Simulation summary

Q: What does AM05 give for Cd2Hg4Se3S3 (P1)?
A: The ΔH_mix relative to CdHg₂S₃ (Cmc21) and CdHg₂Se₃ (Cmc21) is -0.267 meV per atom.